ordered Sn0.5Ge0.5Te (space group Fdd2), (100) slab, film thickness 15.1 Å; LDA; electron affinity: 4.5 eV
KZnP (space group P-6m2), (11-20) surface, 12.1 Å film; PBEsol; electron affinity: 2.5 eV